Calculated properties

## trigonal Na2Mn3SiO6 (P31m, trigonal)
r²SCAN+U results
energy gain of the lowest magnetic state found (collinear or noncollinear) over the trial's own order: 8.0 meV per magnetic atom
non-collinear energy gain ΔE at fixed cell and atomic positions: 9.0 meV per magnetic atom
angle between the nearest non-collinear spins: 120 degrees
stabilisation energy of non-collinear magnetic order with respect to the lowest-energy collinear order: 8.0 meV per magnetic atom
noncoplanar energy gain ΔE vs. the lowest collinear or coplanar spin arrangement: 0.0 meV per magnetic atom
energy of the FM state above the lowest magnetic order (collinear or noncollinear): 85 meV per magnetic atom

## Ti5ReO12 (P2/c)
r²SCAN+U results
energy gain of the lowest magnetic state found (collinear or noncollinear) over the trial's own order: 0.0 meV per magnetic atom
non-collinear energy gain ΔE at fixed cell and atomic positions: 0.0 meV per magnetic atom
stabilisation energy of non-collinear magnetic order with respect to the lowest-energy collinear order: 0.0 meV per magnetic atom
noncoplanar energy gain ΔE vs. the lowest collinear or coplanar spin arrangement: 0.0 meV per magnetic atom
energy of the FM state above the lowest magnetic order (collinear or noncollinear): 33 meV per magnetic atom
net magnetization μ₀M with unconstrained spin directions: 0.00 T

## rhombohedral LiMoO2 (R-3m, rhombohedral)
r²SCAN+U results
energy gain of the lowest magnetic state found (collinear or noncollinear) over the trial's own order: 0.0 meV per magnetic atom
non-collinear energy gain ΔE at fixed cell and atomic positions: 13.8 meV per magnetic atom
stabilisation energy of non-collinear magnetic order with respect to the lowest-energy collinear order: 0.0 meV per magnetic atom
noncoplanar energy gain ΔE vs. the lowest collinear or coplanar spin arrangement: 0.0 meV per magnetic atom
energy of the FM state above the lowest magnetic order (collinear or noncollinear): 228 meV per magnetic atom
net magnetization μ₀M with unconstrained spin directions: 0.00 T

## trigonal MnFeRuO6 (P312, trigonal)
r²SCAN+U results
energy gain of the lowest magnetic state found (collinear or noncollinear) over the trial's own order: 0.0 meV per magnetic atom
non-collinear energy gain ΔE at fixed cell and atomic positions: 0.0 meV per magnetic atom
stabilisation energy of non-collinear magnetic order with respect to the lowest-energy collinear order: 0.0 meV per magnetic atom
noncoplanar energy gain ΔE vs. the lowest collinear or coplanar spin arrangement: 0.0 meV per magnetic atom
energy of the FM state above the lowest magnetic order (collinear or noncollinear): 137 meV per magnetic atom
net magnetization μ₀M with unconstrained spin directions: 0.13 T

## monoclinic SrMn3O4 (Cc, monoclinic)
r²SCAN+U results
energy gain of the lowest magnetic state found (collinear or noncollinear) over the trial's own order: 2.6 meV per magnetic atom
non-collinear energy gain ΔE at fixed cell and atomic positions: 0.9 meV per magnetic atom
stabilisation energy of non-collinear magnetic order with respect to the lowest-energy collinear order: 2.6 meV per magnetic atom

## rhombohedral Ba4Mo2ReO12 (R-3m, rhombohedral)
r²SCAN+U results
energy gain of the lowest magnetic state found (collinear or noncollinear) over the trial's own order: 13.6 meV per magnetic atom
non-collinear energy gain ΔE at fixed cell and atomic positions: 9.0 meV per magnetic atom
angle between the nearest non-collinear spins: 120 degrees
stabilisation energy of non-collinear magnetic order with respect to the lowest-energy collinear order: 9.0 meV per magnetic atom
noncoplanar energy gain ΔE vs. the lowest collinear or coplanar spin arrangement: 0.0 meV per magnetic atom
energy of the FM state above the lowest magnetic order (collinear or noncollinear): 124 meV per magnetic atom

## monoclinic CrPS4 (C2/m, monoclinic)
r²SCAN+rVV10 results
energy gain of the lowest magnetic state found (collinear or noncollinear) over the trial's own order: 0.0 meV per magnetic atom
non-collinear energy gain ΔE at fixed cell and atomic positions: 0.0 meV per magnetic atom
stabilisation energy of non-collinear magnetic order with respect to the lowest-energy collinear order: 0.0 meV per magnetic atom
noncoplanar energy gain ΔE vs. the lowest collinear or coplanar spin arrangement: 0.0 meV per magnetic atom
energy of the FM state above the lowest magnetic order (collinear or noncollinear): 1 meV per magnetic atom
net magnetization μ₀M with unconstrained spin directions: 0.00 T

## Mg10MnBi6Te2 (P3m1)
r²SCAN+rVV10 results
energy gain of the lowest magnetic state found (collinear or noncollinear) over the trial's own order: 0.0 meV per magnetic atom
non-collinear energy gain ΔE at fixed cell and atomic positions: 0.0 meV per magnetic atom
stabilisation energy of non-collinear magnetic order with respect to the lowest-energy collinear order: 0.0 meV per magnetic atom
noncoplanar energy gain ΔE vs. the lowest collinear or coplanar spin arrangement: 0.0 meV per magnetic atom
energy of the FM state above the lowest magnetic order (collinear or noncollinear): 57 meV per magnetic atom
net magnetization μ₀M with unconstrained spin directions: 0.00 T

## monoclinic LiFe3Mo2O8 (C2/m, monoclinic)
r²SCAN+U results
energy gain of the lowest magnetic state found (collinear or noncollinear) over the trial's own order: 11.1 meV per magnetic atom
non-collinear energy gain ΔE at fixed cell and atomic positions: 16.6 meV per magnetic atom
angle between the nearest non-collinear spins: 124 degrees
stabilisation energy of non-collinear magnetic order with respect to the lowest-energy collinear order: 11.1 meV per magnetic atom
noncoplanar energy gain ΔE vs. the lowest collinear or coplanar spin arrangement: 0.0 meV per magnetic atom
energy of the FM state above the lowest magnetic order (collinear or noncollinear): 286 meV per magnetic atom

## pyrochroite Mn(OH)2
r²SCAN+U results
energy gain of the lowest magnetic state found (collinear or noncollinear) over the trial's own order: 0.0 meV per magnetic atom
non-collinear energy gain ΔE at fixed cell and atomic positions: 0.0 meV per magnetic atom
stabilisation energy of non-collinear magnetic order with respect to the lowest-energy collinear order: 0.0 meV per magnetic atom
noncoplanar energy gain ΔE vs. the lowest collinear or coplanar spin arrangement: 0.0 meV per magnetic atom
energy of the FM state above the lowest magnetic order (collinear or noncollinear): 2 meV per magnetic atom
net magnetization μ₀M with unconstrained spin directions: 0.00 T

## triclinic LaTaTcO6 (P1, triclinic)
r2SCAN meta-GGA results
energy gain of the lowest magnetic state found (collinear or noncollinear) over the trial's own order: 13.6 meV per magnetic atom
non-collinear energy gain ΔE at fixed cell and atomic positions: 0.0 meV per magnetic atom
stabilisation energy of non-collinear magnetic order with respect to the lowest-energy collinear order: 0.0 meV per magnetic atom
noncoplanar energy gain ΔE vs. the lowest collinear or coplanar spin arrangement: 0.0 meV per magnetic atom
energy of the FM state above the lowest magnetic order (collinear or noncollinear): 110 meV per magnetic atom
net magnetization μ₀M with unconstrained spin directions: 0.00 T

## orthorhombic Fe4O5 (Cmcm, orthorhombic)
r²SCAN+U results
energy gain of the lowest magnetic state found (collinear or noncollinear) over the trial's own order: 0.5 meV per magnetic atom
non-collinear energy gain ΔE at fixed cell and atomic positions: 0.5 meV per magnetic atom
angle between the nearest non-collinear spins: 32 degrees
stabilisation energy of non-collinear magnetic order with respect to the lowest-energy collinear order: 0.5 meV per magnetic atom
noncoplanar energy gain ΔE vs. the lowest collinear or coplanar spin arrangement: 0.0 meV per magnetic atom
energy of the FM state above the lowest magnetic order (collinear or noncollinear): 93 meV per magnetic atom

## Cu3FeGaRh3O9 (P3m1)
r²SCAN+U+rVV10 results
energy gain of the lowest magnetic state found (collinear or noncollinear) over the trial's own order: 27.4 meV per magnetic atom
non-collinear energy gain ΔE at fixed cell and atomic positions: 26.7 meV per magnetic atom
angle between the nearest non-collinear spins: 120 degrees
stabilisation energy of non-collinear magnetic order with respect to the lowest-energy collinear order: 22.6 meV per magnetic atom
noncoplanar energy gain ΔE vs. the lowest collinear or coplanar spin arrangement: 0.0 meV per magnetic atom
net magnetization μ₀M with unconstrained spin directions: 0.00 T

## monoclinic MgV3O9 (C2/c, monoclinic)
r2SCAN meta-GGA results
energy gain of the lowest magnetic state found (collinear or noncollinear) over the trial's own order: 0.0 meV per magnetic atom
non-collinear energy gain ΔE at fixed cell and atomic positions: 0.0 meV per magnetic atom
stabilisation energy of non-collinear magnetic order with respect to the lowest-energy collinear order: 0.0 meV per magnetic atom
noncoplanar energy gain ΔE vs. the lowest collinear or coplanar spin arrangement: 0.0 meV per magnetic atom
energy of the FM state above the lowest magnetic order (collinear or noncollinear): 0.0 meV per magnetic atom
net magnetization μ₀M with unconstrained spin directions: 0.06 T

## post-perovskite Fe2O3
r²SCAN+U results
energy gain of the lowest magnetic state found (collinear or noncollinear) over the trial's own order: 0.0 meV per magnetic atom
non-collinear energy gain ΔE at fixed cell and atomic positions: 0.0 meV per magnetic atom
stabilisation energy of non-collinear magnetic order with respect to the lowest-energy collinear order: 0.0 meV per magnetic atom
noncoplanar energy gain ΔE vs. the lowest collinear or coplanar spin arrangement: 0.0 meV per magnetic atom
energy of the FM state above the lowest magnetic order (collinear or noncollinear): 174 meV per magnetic atom
net magnetization μ₀M with unconstrained spin directions: 0.00 T

## Li2MnRh2O5 (P3m1)
r²SCAN+U results
energy gain of the lowest magnetic state found (collinear or noncollinear) over the trial's own order: 18.3 meV per magnetic atom
non-collinear energy gain ΔE at fixed cell and atomic positions: 27.5 meV per magnetic atom
angle between the nearest non-collinear spins: 120 degrees
stabilisation energy of non-collinear magnetic order with respect to the lowest-energy collinear order: 18.3 meV per magnetic atom
noncoplanar energy gain ΔE vs. the lowest collinear or coplanar spin arrangement: 0.0 meV per magnetic atom
energy of the FM state above the lowest magnetic order (collinear or noncollinear): 222 meV per magnetic atom